## gas-phase reaction HfCp2Cl2 + Si(NH2)4 → Hf(NHSi(NH2)3)CpCl2 + CpH, second reactant: a molecular model of an amino group; surface modeled: silicon nitride
r2SCAN-D4//ωB97X-D3(BJ) results
remark: not checked against measurements; another of the model's groups binds in the highest saddle, which may lie too low
activation enthalpy at 298 K (from separated reactants, singlet path): 54.7 kJ/mol

## amorphous InGaZnO4, O atom (neighbours Ga at 1.86 Å (which has 4 O), Zn at 1.98 Å (4 O), Zn at 2.24 Å (4 O), In at 2.25 Å (5 O); 2.43 Å from the defect) at an O vacancy (charge +2; the missing O was bonded to 2 In, 1 Ga and 1 Zn; nearest metals Ga at 2.1 Å, In at 2.4 Å, Zn at 2.6 Å, In at 2.8 Å and Zn at 3.2 Å)
r2SCAN ΔSCF results
remark: not checked against measurements; a learned potential made the glass; includes a lasting rearrangement of the glass; without the cell's charged background, about 0.2 eV higher per unit of positive charge
core-level O 1s binding-energy shift (relative to its element's mean in the defect-free film): 0.65 eV

## gaseous MoF5(SH), name: pentafluoro(sulfanyl)molybdenum
r2SCAN-D4//ωB97X-D3(BJ) results
remark: not checked against measurements
vertical ionization energy: 10.99 eV
adiabatic ionization energy (the cation is rearranged): 10.38 eV
vertical electron affinity: 2.82 eV
adiabatic electron affinity: 3.70 eV
anion vertical detachment energy: 3.93 eV

## gaseous SiO, name: silicon monoxide
binary-encounter-Bethe (BEB) theory on Hartree-Fock orbitals with an ωB97M-V threshold results
remark: not checked against measurements
total electron-impact ionization cross section at 100 eV: 4.34 Å²
total electron-impact ionization cross section at 200 eV: 3.47 Å²
total electron-impact ionization cross section at 500 eV: 2.05 Å²
total electron-impact ionization cross section at 1000 eV: 1.25 Å²

## alpha-aluminum(III) oxide, Ir_Al defect, μ_tot(q = -1) = 1 μB, μ_tot(q = -2) = 2 μB
HSE results
remark: one charge is never the lowest (negative U); the spin is unsure
transition level above valence band (-1/-2): 7.10 eV
transition level below conduction band (-1/-2): 1.02 eV

## gas-phase reaction HfCl4 + SiH3NHSiH3 → Hf(N(SiH3)2)Cl3 + HCl, second reactant: a molecular model of an imide bridge; surface modeled: silicon nitride
CCSD(T)//ωB97X-D3(BJ) results
remark: not checked against measurements; another of the model's groups binds in the highest saddle, which may lie too low; its basis overbinds saddles with such heavy atoms, so the barrier is probably too low
activation enthalpy at 298 K (from separated reactants, singlet path): 55.9 kJ/mol

## a-SiO2 with an OH site density of 4.1 sites/nm², reaction O-H* + Mo(NtBu)2(NMe2)2 → O-Mo(NtBu)2(NMe2)* + HNMe2 (Mo(NtBu)2(NMe2)2 = bis(tert-butylimido)bis(dimethylamido)molybdenum) at a full inhibitor layer of bis(dimethylamino)dimethylsilane (bound by SiMe2(NMe2)2 + H* → SiC4H12N* + C2H7N; 2.1 per nm²), supercell area of 1.45 nm²
HSE06-D3(BJ)//r2SCAN+rVV10 results
remark: not checked against measurements; one patch of a glass that a learned potential made; the slab has a lower form
reaction energy (from the separated reactants to the adsorbed products): -0.22 eV
reaction energy (from the separated reactants to the separated products): 0.18 eV

## gaseous Si(O)H(OH), name: hydrido(hydroxo)oxosilicon
binary-encounter-Bethe (BEB) theory on Hartree-Fock orbitals with an ωB97M-V threshold results
remark: not checked against measurements
total electron-impact ionization cross section at 12 eV: 0.157 Å²
total electron-impact ionization cross section at 15 eV: 0.671 Å²
total electron-impact ionization cross section at 20 eV: 1.88 Å²
total electron-impact ionization cross section at 30 eV: 3.88 Å²
total electron-impact ionization cross section at 50 eV: 5.71 Å²
total electron-impact ionization cross section at 70 eV: 6.27 Å²